{"compound": "rock-salt ScP", "space_group": "Fm-3m", "system": "(001) surface, 13.3 Å film", "method": "DFT-PBE", "mean distance to the closest neighbouring atom [Å]": 2.621, "film thickness (nucleus to nucleus) [Å]": 10.78, "minimum interatomic distance [Å]": 2.568}
{"compound": "LaY", "space_group": "R3m", "method": "PET-OMAD-S (machine-learned potential)", "E_form [eV per atom]": 0.1}
{"compound": "AlNbO4 (aluminum niobium oxide)", "space_group": "Cmmm, #65", "system": "(100)-oriented surface, t_film = 9.5 Å", "method": "MACE-MPA-0 (machine-learned potential)", "specific surface energy [J m-2]": 1.6}
{"compound": "C2SiZr", "space_group": "R3m, #160", "system": "point defect Si_i^×, 64-site supercell", "method": "DFT-PBEsol", "theoretical largest energy gap near the Fermi level [eV]": 0.792, "theoretical electronic gap between occupied and empty levels [eV]": 0.000}
{"compound": "ordered HgS0.5Se0.5", "space_group": "P3m1, #156", "method": "DFT-PBEsol", "remark": "without LO-TO splitting", "highest phonon wavenumber at q = 0 (without LO–TO splitting) [cm-1]": 243}
{"compound": "BrCdS2Sb", "space_group": "C2/m, #12", "system": "(010)-oriented surface, t_film = 7.8 Å", "method": "HSE06@PBE", "theoretical minimum direct band gap [eV]": 2.665}
{"compound": "ClCrO", "space_group": "Pmmn, #59", "system": "isolated sheet, layer number N = 1", "method": "DFT-r2SCAN", "theoretical bandgap [eV]": 1.6, "measured": "bulk ClCrO (Pmmn): band gap = 3.2 eV"}
{"compound": "Th4As3PTe4", "space_group": "I-42m", "method": "DFT-PBEsol", "atomic volume [Å^3/atom]": 26}
{"compound": "Th-Pd-Al compound ThPd4Al8", "space_group": "C2/m, #12", "system": "point defect Ag_Pd, on 1 of 8 sublattice sites", "method": "optB88-vdW", "remark": "doubtful: it includes the strain energy of another functional's geometry", "substitutional energy [eV]": 1.7}
{"compound": "In3Al2GaN6", "space_group": "P31m", "method": "DFT-r2SCAN", "atomic volume [Å^3/atom]": 13}
{"compound": "WRuP2", "space_group": "Pmn21", "method": "PET-MAD-S 1.6 (machine-learned potential)", "atomic volume [Å^3/atom]": 14}
{"compound": "rhombohedral S2W", "system": "isolated sheet, layer count 2", "method": "optB88-vdW", "remark": "doubtful", "E_vac − E_CBM [eV]": 4.1}
{"compound": "HfNiSi2", "space_group": "Pmn21", "system": "Pd substituting for Ni, 12.5% Pd", "method": "rVV10", "electronic DOS in a window of about ±0.4 eV centered on the Fermi energy [states/eV per atom]": 0.311}
{"compound": "Cd4SSe2Te", "space_group": "Pmm2, #25", "method": "DFT-r2SCAN", "a [Å]": 4.372, "b [Å]": 8.761, "lattice constant c [Å]": 6.146, "mass per unit volume [g cm⁻³]": 5.413, "mean distance to the closest neighbouring atom [Å]": 2.628, "average distance between Cd and its 4 nearest neighbours [Å]": 2.678}
{"compound": "ilmenite LiNbO3", "method": "DFT-PBEsol", "average high-frequency dielectric constant": 4.495, "long-wavelength index of refraction (isotropic average)": 2.120, "linear birefringence (e-ray index minus o-ray index)": -0.419, "measured": "LiNbO3 (R3c): electronic permittivity = 4.5 (single crystal, at 1060 nm, square of refractive index at 1.06 um), refractive index = 2.29 (at 600 nm), size of the birefringence = 0.0919 (single crystal, at 600 nm)"}
{"compound": "Ti2NbTa2C5", "space_group": "Cm", "method": "DFT-PBEsol", "electronic DOS in a window of about ±0.4 eV centered on the Fermi energy [states/eV per atom]": 0.310}
{"compound": "ZrTa2C3 (zirconium tantalum carbide)", "space_group": "P-3m1, #164", "system": "(11-20)-oriented surface, t_film = 9.6 Å", "method": "MACE-MPA-0 (machine-learned potential)", "specific surface energy [J m-2]": 2.9}
{"compound": "CdZn2Se3", "space_group": "Imm2", "system": "(010) surface, 6.2 Å film", "method": "DFT-PBE", "ionisation energy [eV]": 5.7}
{"compound": "FeO (iron oxide)", "space_group": "P42/mmc, #131", "method": "DFT-PBE", "remark": "not the ground state", "E_form [eV per atom]": -0.9, "measured": "FeO (Fm-3m): formation enthalpy = -272 kJ/mol, or -1.41 eV/atom"}
{"compound": "loellingite As2Fe", "system": "(010)-oriented surface, t_film = 12.0 Å", "method": "DFT-PBEsol", "remark": "doubtful: it includes the strain energy of another functional's geometry", "specific surface energy [J m-2]": 1.6}
{"compound": "Ti-W-Al compound TiWAl6", "space_group": "P4/mmm, #123", "system": "point defect Sc_Ti, on 1 of 4 sublattice sites", "method": "DFT-r2SCAN", "remark": "doubtful: it includes the strain energy of another functional's geometry", "substitutional energy [eV]": 0.4}
{"compound": "Co-Fe compound CoFe", "space_group": "R-3m, #166", "system": "(11-20)-oriented surface, t_film = 8.9 Å", "method": "DFT-r2SCAN", "magnetic moment per atom [μB per atom]": 2.4}
{"compound": "bismoclite (BiClO)", "system": "isolated sheet, layer count 2", "method": "PBEsol+D3(BJ)", "ionisation energy [eV]": 7.5}
{"compound": "wurtzite AlAs", "space_group": "P63mc, #186", "system": "(11-20)-oriented surface, t_film = 8.0 Å", "method": "DFT-r2SCAN", "ionisation energy [eV]": 5.8, "measured": "AlAs (F-43m): ionisation energy = 6 eV"}